| Compound | Symmetry | Case | Functional | Remark | Result |
|---|---|---|---|---|---|
| La2Rh3Ge | P63/mmc, no. 194 | - | PBEsol | - | DOS near EF (about ±0.4 eV) 0.659 states/eV per atom |
| Sc2Ag3Ga2 | Cmmm | - | PBEsol | - | lowest optical phonon frequency at Γ (imaginary shown as negative) 60.85 1/cm |
| CsNdHgSe3 | Cmcm, no. 63 | - | HSE03 | - | maximum local spin moment 3.006 μB |
| Li3Tl2Br5 (010) surface | C2/m, no. 12 | 6.3 Å film | HSE06 | - | specific surface energy 0.17 J/m^2 |
| SnSi7C8 | Pmm2 | Ge substituting for Si (site 5 of 5), 14.3% Ge | WC | - | calculated widest DOS gap near the Fermi level EF 1.054 eV; calculated E_gap (HOMO-LUMO) 1.054 eV |
| CoPdGe2Si2 (11-20) surface | R3m, no. 160 | 7.9 Å film | HSEsol | - | E_vac − EF 5.01 eV |
| FeZn | P4/mmm, no. 123 | - | HSE06 | doubtful: it includes the strain energy of another functional's geometry | enthalpy of formation 0.05 eV/atom |
| ScZrTaO6 | P42nm | (100) surface, 9.6 Å film | HSE06 | - | mean distance to the closest neighbouring atom 1.951 Å; extent of the slab's atomic coordinates along the surface normal 9.244 Å; shortest interatomic distance 1.852 Å |
| TiMo2TaS8 | P-6m2 | neutral Ta-on-Mo antisite, 36-atom cell, from the pure elements | r²SCAN+rVV10 | - | formation energy E_f -0.68 eV |
| Y2Pt2In (100) surface | P4/mbm, no. 127 | 11.5 Å film | r²SCAN+SOC | - | E_vac − EF 3.14 eV |
| TiMoAlC (11-20) surface | P63mc, no. 186 | 7.5 Å film | r²SCAN+SOC | - | DOS near EF (about ±0.2 eV) 0.536 states/eV per atom |
| Pd4Cu3Ga | I4/mmm, no. 139 | neutral C_{i} center, 32-atom cell | mTASK | - | DOS near EF (about ±0.4 eV) 0.320 states/eV per atom |
| Ca2Zn3GaGe4 | C222 | - | HSE06 | - | DOS near EF (about ±0.4 eV) 0.179 states/eV per atom |
| La2Ag2SiSn (11-20) surface | P3m1, no. 156 | 9.3 Å film | PBEsol | - | E_vac − EF 3.50 eV |
| TaSnS3Se | P3m1, no. 156 | N_{S} center (site 2 of 3), 1 in 12 | r²SCAN-L | doubtful: it includes the strain energy of another functional's geometry | substitution energy E_sub 2.30 eV |
| Ag7Al | C2/m, no. 12 | neutral Va_{Ag} center (next to 12 Ag), 32-atom cell | HSE06 | - | DOS near EF (about ±0.4 eV) 0.256 states/eV per atom |